Simulation summary

With r2SCAN, we obtain for a Cs₂Cu₂GeSe₄(110) slab (space group Ibam) a specific surface energy of 0.2 J m⁻².